First-principles data

Ge(Se) in 2H-MoSe2 was studied in DD-RSH-CAM, where its minimum Ge–Mo interatomic distance in charge state 0 equals 2.47 Å and its off-center displacement of Ge (charge state 0) equals 0.05 Å.